Simulation summary

Q: What does r2SCAN give for tantalum replacing titanium in TiWPt<sub>2</sub>Si<sub>4</sub> in No. 123 (1 out of 4)?
A: The substitution energy is 0.8 eV.

Q: What does r2SCAN give for manganese replacing magnesium in MgYIn in No. 157 (1 out of 9) (remark: doubtful: it includes the strain energy of another functional's geometry)?
A: The substitution energy is 0.5 eV.

Q: What does LDA give for a (10-10) slab of Zr<sub>2</sub>Co<sub>3</sub>Al in No. 194 (d<sub>slab</sub> = 13.1 Å)?
A: The work function is 4.0 eV.

Task: estimate the rVV10 result for a 2D slab of Nb<sub>2</sub>WS<sub>6</sub> in No. 12 (1 ML).
Answer: cleavage energy 0.5 J/m2

Q: What does r2SCAN+D3(BJ) give for tungsten replacing zirconium in ZrRuRhGa in No. 216 (1 out of 8) (remark: doubtful: it includes the strain energy of another functional's geometry)?
A: The substitution energy is 2.7 eV.

Task: estimate the GAM result for a (010) slab of RbLiCd<sub>3</sub>O<sub>4</sub> in No. 8 (d<sub>slab</sub> = 5.5 Å).
Answer: ionization energy 4.5 eV

Task: estimate the r2SCAN result for cobalt aluminide (CoAl) in No. 198 (remark: doubtful: the gap is so narrow that the bands may be crossed or inverted).
Answer: calculated band gap 0.1 eV
Experiment gives CoAl (Pm-3m) a band gap of 0 eV (metallic, no gap).

Q: What does HSE06 give for strontium replacing calcium in K2NiF4-type dicalcium silicate (1 out of 10)?
A: The calculated widest gap near the Fermi level is 6.114 eV and the calculated gap between filled and empty levels is 6.114 eV.

Task: estimate the r2SCAN result for gold replacing rhodium in NbRhSi in No. 62 (1 out of 8).
Answer: substitution energy 1.8 eV

Task: estimate the PET-OMAD-S (machine-learned potential) result for lead replacing antimony in silver antimony sulfide (AgSbS<sub>2</sub>) in No. 62 (1 out of 8).
Answer: substitution energy 0.0 eV

Task: estimate the r2SCAN result for the (001) surface of WIr2Al8 in Immm (11.0 Å film).
Answer: density of states within about 0.2 eV of the Fermi level 0.353 states/eV per atom

Task: estimate the PBEsol result for La<sub>2</sub>Sc<sub>2</sub>N<sub>2</sub>O<sub>3</sub> in No. 8.
Answer: hole mass (harmonic mean over directions) 1.628 m_e and energy of mixing from La4N2O3 and Sc4N2O3 in the C2/m structure 106.3 meV/atom